We ran RPBE on B diffusion along the Σ17 (530)[001] symmetric tilt grain boundary in bcc W (remark: the same calculation in r2SCAN missed its lab check) and found that its energy of the substitutional B above the most stable state of B there is 1.62 eV and its energy of the interstitial B above the most stable state of B there is 0.00 eV.

When a lead dopant on a zinc site in wurtzite ZnO (charge +1, spin 1/2, about C3v symmetry, nucleus: Zn with 4 O at 1.94 to 2.00 Å, 3.34 Å from the atom with the most spin, mean of 6 alike) is calculated with DD-PBE0 on HSE06 geometries, the quadrupole coupling eQVzz/h of ⁶⁷Zn is 9.54 MHz and the net spin on the atom (in its Voronoi cell) is 0.002 electrons.

When 3C-SiC (F-43m) containing 3.0×10²¹ cm⁻³ of substitutional Se_C (6.25% of the C sublattice) (periodically repeated neutral dopants, lattice constants fixed at the undoped r2SCAN values, no SOC) is calculated with HSE06 on r2SCAN geometries (remark: not checked against measurements), the shift of the valence band edge on doping (aligned at the host's cores) is -0.143 eV, the spectral weight kept by the valence band edge is 97 %, the share of the valence band edge on Se is 8.4 %, the shift of the conduction band edge on doping (aligned at the host's cores) is -0.456 eV, the spectral weight kept by the conduction band edge is 98 % and the share of the conduction band edge on Se is 4.5 %.

When the vacancy–scandium complex (V_N–Sc_Al) in w-AlN (charge -1, spin 1, about Cs symmetry, nucleus: Sc with 3 N at 2.11 to 2.16 Å, part of the defect and with the most spin) is calculated with PBEsol on HSE06 geometries, the net spin on the atom (in its Voronoi cell) is 0.630 electrons.

We ran rev-vdW-DF2//r2SCAN+rVV10 on the etch step (*Si)(*SiH)Si(OH)2 + H2O(g) + NH3(g) → (*Si)Si(OH)3 + *SiH2 + NH3(g) (H2O breaking the Si-Si chain bond, with NH3 as the proton's relay; once the site has reacted with 1 H2O) on Si(110) surface with each topmost Si atom bonded to one H atom (periodic slab with a lateral area of 1.25 nm²) (remark: not checked against measurements) and found that its co-adsorption energy of both molecules before reaction (negative if bound) is -0.97 eV.

When the band of the C-C stretch of CH3 bonded to C (one mode per cell) at the reacting site after the step O-MoCl4* + BEt3 → O-MoEtCl3* + BEt2Cl (earlier: MoCl5 binds at O-H and loses Cl as HCl) on (101)-oriented alpha-cristobalite SiO2 with 4.9 Q3 Si-OH surface sites per nm² (lateral cell size 1.6 nm²) is calculated with rev-vdW-DF2 (remark: such values missed their lab check in r2SCAN+rVV10; the product may have lower forms), the harmonic wavenumber is 957 cm-1.

When Ga replacing As near the interface of Al2O3 on As-terminated GaAs(001) (1.5 Å into the GaAs from interface 2, the lower As-terminated (001) face of GaAs against Al2O3, at a site bonded to 1 Al + 1 As + 2 Ga) is calculated with HSE06 (remark: one site in one model; a metastable level; includes a wider rearrangement of the stack; not converged with the cell's size; this method missed its lab check; includes rebonding), the mass-weighted displacement ΔQ between the charge states (+2/+1) is 23.2 amu^½ Å.

When the calcium–arsenic complex (Ca_Ga–As_N) in wurtzite GaN (charge +2, spin 1/2, about C1 symmetry, nucleus: Ca with 6 N at 2.17 to 2.65 Å and 2 Ga at 2.55 to 2.66 Å, part of the defect, 2.76 Å from the atom with the most spin) is calculated with PBEsol on HSE06 geometries (remark: the isotropic part lacks core polarization), the isotropic ⁴³Ca hyperfine coupling a is -13.1 MHz and the axial ⁴³Ca hyperfine coupling b (A∥ = a + 2b) is 0.29 MHz.

When Ni(iPr-amd)2 adsorbed on Ni/Si-terminated NiSi(111) precovered with 0.6 iPr-amd per nm² (1.54 nm² cell, iPr-amd: N,N'-diisopropylacetamidinate) is calculated with rev-vdW-DF2 (remark: the surface itself rearranges), the net Bader charge on the adsorbate is -1.92 e, the work function change on adsorption is -1.16 eV and the highest harmonic wavenumber of the adsorbate is 3143 cm-1.

When a surface N atom (bonded to 4 Si; 1.9 Å below the adsorbate-free surface's top heavy atom; one of 2 alike) beside reacted InMe3 (split into CH3In (on N) and 2 × CH3 (on Si)) on β-Si3N4 (10-10) surface without adsorbates (adsorbed at a surface density of 0.76 × 10¹⁴ per cm²) is calculated with HSE06 ΔSCF on r2SCAN+rVV10 geometries (remark: its lab check passed, but had no case like this; other products may be lower), the core-level N 1s binding energy (from the vacuum level of the adsorbate-free surface, calibrated to one measured line) is 404.00 eV and the core-level N 1s binding-energy shift (relative to the substrate's own line) is 0.42 eV.

When Ru (space group Fm-3m) (in biaxial tension in (111), equal strains in the plane, free along its normal) is calculated with RPBE, the mean in-plane true stress (at 0.8% biaxial strain) is 5.11 GPa and the mean in-plane true stress (at 2% biaxial strain) is 12.0 GPa.

We ran PBE0-D3(BJ)/SMD//B3LYP-D4 on the reaction Si(OH)3-SiF3 + H2O (Si-Si cleavage, aqueous, Si cluster model) (in neat water with 3 additional explicit waters, associative route) (remark: this method missed its lab check) and found that its Gibbs energy of the reactant complex relative to the separated reactants (25 °C) is -0.7 kJ/mol, its Gibbs energy of the first transition state relative to the separated reactants (Si-O forms, 25 °C) is 36.1 kJ/mol, its Gibbs energy of the first intermediate relative to the separated reactants (adduct, 25 °C) is 32.5 kJ/mol, its Gibbs energy of the second transition state relative to the separated reactants (Si-Si breaks and H transfer, 25 °C) is 58.2 kJ/mol, its Gibbs energy of the second intermediate relative to the separated reactants (with the bond broken and a new group on the center, 25 °C) is 18.6 kJ/mol and its Gibbs energy of the third transition state relative to the separated reactants (H transfer, 25 °C) is 15.0 kJ/mol.

We ran HSE06-D3(BJ) on r2SCAN+rVV10 geometries on a bilayer of GaSe-type GaInS2 (S-Ga-In-S from the bottom) on SnSe2 in AbC BaaB stacking (site letters run upward, cations lowercase and anions uppercase, layers constrained to equal in-plane lattice constants) (remark: not checked against measurements; sensitive to the layer spacing, which this method didn't relax) and found that its energy relative to AbC AccA stacking is -0.06 meV per unit cell.

We ran RPBE on r2SCAN geometries on Ti substituted at the W position in non-crystalline W4N (unweighted average over sites) (remark: not checked against measurements; a learned potential made the glass; only 2 sites gave a value; sites were chosen for an easy hop of the host's atom) and found that its binding energy to a neighbouring W vacancy (positive if they attract) is 0.10 eV.

When gaseous ZrCl3(hfac) (name: trichloro(hexafluoroacetylacetonato)zirconium) is calculated with binary-encounter-Bethe (BEB) theory on G0W0 levels//ωB97X-D3(BJ) (remark: not checked against measurements), the total electron-impact ionization cross section at 12 eV is 0.185 Å², the total electron-impact ionization cross section at 15 eV is 2.68 Å², the total electron-impact ionization cross section at 20 eV is 8.16 Å², the total electron-impact ionization cross section at 30 eV is 17.7 Å², the total electron-impact ionization cross section at 50 eV is 27.1 Å² and the total electron-impact ionization cross section at 70 eV is 30.2 Å².

We ran LAK on r2SCAN geometries on a Zn atom (bonded to 4 O at 1.93 to 2.01 Å) in a-InGaZnO (In:Ga:Zn = 5:1:6) (defect-free quenched configuration #7) (remark: such values missed their lab check; a learned potential made the glass) and found that its quadrupole coupling C_Q of ⁶⁷Zn is -10.5 MHz.